Ru$_2$LaGeSi (I4mm, No. 107), (001) in-plane biaxial strain of +2.25% | GGA-PBEsol | atomic volume: 18.3 Å³/atom
InK$_4$BrCl$_4$ (Cm, No. 8), (001) biaxial strain, ε$_∥$ = +2.4%, ε$_⊥$ = 0 | CHGNet 0.3.0 (machine-learned potential) | strain energy per atom: 3.992 meV atom⁻¹ | half-trace of the in-plane stress tensor (compression negative): 0.726 GPa
CaPdCuGa2 (I-4m2), at 2.5 GPa | DFT-LDA | density of states within about 0.2 eV of the Fermi energy: 0.483 states/eV per atom
Pt-Ni-In compound PtNi$_2$In (I$\bar{4}$m2, No. 119) | RPA@r2SCAN | heat of formation: -0.27 eV atom⁻¹
C$_{14}$H$_{12}$N$_2$S$_4$ (P$\bar{1}$, No. 2) | HSE06+D3(BJ) (remark: doubtful: it includes the strain energy of another functional's geometry) | heat of formation: 0.02 eV atom⁻¹
In$_2$TeSe (P$\bar{6}$m2, No. 187), P$\bar{6}$m2 ordering, 0% unlike pairs | TM (remark: doubtful: it includes the strain energy of another functional's geometry) | total energy minus that of the P$\bar{6}$m2 configuration in which 33% of pairs are unlike: -0.086 meV atom⁻¹
potassium tantalum aluminum oxide (K$_2$TaAlO$_6$) (P4/mmm, No. 123), P4/mmm ordering, 33% unlike pairs | HSE06 hybrid DFT | computed band gap: 0.00 eV
Pd-Hg compound Pd$_7$Hg (Fm$\bar{3}$m, No. 225) | r2SCAN meta-GGA | Hill shear modulus: 43.13 GPa | Young's modulus (Voigt–Reuss–Hill average): 119.3 GPa | C$_{11}$: 203.0 GPa | C$_{12}$: 154.8 GPa | C$_{44}$: 63.61 GPa | polycrystalline Poisson's ratio ν (Hill average): 0.384
zircon-type VGdO$_4$, [110] axis strained uniaxially by +1.5% | HSE06 hybrid DFT | max. atomic spin moment m$_s$: 6.844 Bohr magnetons
ZnIn2GeN4 (I-42m) | GGA-PBEsol | atomic volume: 13.3 Å³/atom
CuSbS2 (Pnma), at 3 GPa | r2SCAN meta-GGA | E$_{onset}$ (α = 10 μm⁻¹): 1.777 eV | reflectance R at λ = 589 nm: 46.15 % | optical constant n at 589 nm: 4.754 | extinction coefficient at 589 nm: 1.485 | optical constant n at 193 nm: 1.772 | extinction coefficient at 193 nm: 2.144
Al-Mo-Cu compound Al$_3$Mo$_2$Cu (P4/mmm, No. 123), (001) in-plane biaxial strain of +1% | HSE06 hybrid DFT | atomic volume: 15.1 Å³/atom
Li$_2$MgSiS$_4$ (C2, No. 5) | GGA-PBEsol | density ρ: 2.018 g/cm3 | mean distance to the closest neighbouring atom: 2.248 Å
Hf-Pt compound HfPt$_7$ (Fm$\bar{3}$m, No. 225) | DFT-LDA | atomic volume: 15.1 Å³/atom
CaSbSe$_3$ (R$\bar{3}$, No. 148), using the CaSbS$_3$ cell parameters | HSE06+D3(BJ) | computed E$_g$^dir: 2.037 eV
Co6Ga5Ge (Cmmm), spins alternating (001) planes | GGA-PBEsol | density ρ: 9.188 g/cm3 | mean distance to the closest neighbouring atom: 2.452 Å